Simulation summary

F1 Li1 Se1 Sr1 (space group P4/nmm); RPA@r2SCAN (remark: doubtful: it includes the strain energy of another functional's geometry); enthalpy of formation -2.72 eV per atom
Co13 Pd2 (space group P-1); PET-OMat-S (machine-learned potential); enthalpy of formation 0.04 eV per atom
Mn1 O6 Pb2 Re1 (space group Fm-3m); GGA-PBEsol (remark: doubtful); enthalpy of formation -1.40 eV per atom
PbF4 (space group C2/c); r²SCAN (remark: doubtful: it includes the strain energy of another functional's geometry); enthalpy of formation -2.05 eV per atom [measured: PbF4 (I4/mmm): formation enthalpy = -225.1 kcal/mol (single crystal, 298 K)]
Ir1 Ta1 (space group Pm-3m); LDA; enthalpy of formation -0.24 eV per atom
As1 Ca2 N3 (space group Cmc2_1); GGA-PBEsol; enthalpy of formation -0.69 eV per atom
C1 S2 Sc4 Se1 (space group Imma), Imma ordering, 62% unlike pairs; GGA-PBEsol; enthalpy of formation -1.62 eV per atom
Al5 As1 P2 Sb2 (space group R3m), R3m ordering, 21% unlike pairs; GGA-PBEsol; enthalpy of formation -0.29 eV per atom
Li2MgGeTe4 (space group I-4); WC; enthalpy of formation -0.55 eV per atom
PdZrMoSe6 (space group P3m1); r2SCAN+rVV10; enthalpy of formation -0.73 eV per atom
V5W4 (space group P-3m1); RPA@r2SCAN; enthalpy of formation -0.06 eV per atom
Au7Si2 (space group P-3m1); HSE (remark: doubtful: it includes the strain energy of another functional's geometry); enthalpy of formation 0.16 eV per atom
HfTi2Fe3Ir3Ga3 (space group Imm2); r²SCAN; enthalpy of formation -0.57 eV per atom
Cu1 Ga1 Se4 Sn1 (space group Imma); r²SCAN; enthalpy of formation -0.44 eV per atom
Bi2Se3O10 (space group C2/c); PBEsol+D3(BJ) (remark: doubtful: it includes the strain energy of another functional's geometry); enthalpy of formation -0.85 eV per atom
Al1 Se4 Ta1 (space group P2/m); HSE06+D3(BJ) (remark: doubtful: it includes the strain energy of another functional's geometry); enthalpy of formation -0.79 eV per atom